Computed values

In2LiPd (Fm-3m); DFT-r2SCAN; shear modulus: 32.7 GPa; Young's modulus: 86.4 GPa; Poisson ratio: 0.32; density: 8.10 g/cm³; hydrostatic bulk modulus: 81.2 GPa; universal anisotropy index: 3.1
Ba8Pt3Rh (R-3m); r²SCAN+rVV10; shear modulus: 6.8 GPa; Young's modulus: 17.7 GPa; Poisson ratio: 0.30; density: 5.68 g/cm³; hydrostatic bulk modulus: 13.1 GPa; universal anisotropy index: 1.8
AlPO4 (I-4); DFT-r2SCAN; shear modulus: 23.6 GPa; Young's modulus: 51.7 GPa; Poisson ratio: 0.10; density: 2.19 g/cm³; hydrostatic bulk modulus: 19.7 GPa; universal anisotropy index: 1.1; vs observed: AlPO4 (berlinite, P3121): shear modulus = 33 GPa (single crystal, 298 K, isotropic average), density = 2.62 g/cm³ (calculated from X-ray cell); AlPO4 (phase not stated): bulk modulus = 36 GPa; AlPO4 (α-quartz type, P3121): Poisson's ratio = 0.09 (298 K, Hill average from single-crystal constants, ultrasonic pulse)
La5N6Nb (C2/m); DFT-r2SCAN; shear modulus: 77.0 GPa; Young's modulus: 196 GPa; Poisson ratio: 0.27; density: 7.29 g/cm³; hydrostatic bulk modulus: 145 GPa; universal anisotropy index: 0.04